DFT results

[r²SCAN] FePd2Au (space group P4/mmm): density of states within about 0.4 eV of the Fermi level = 0.601 states/eV per atom, spin polarisation near the Fermi level = -57.63 %, largest spin moment on one atom = 3.306 μB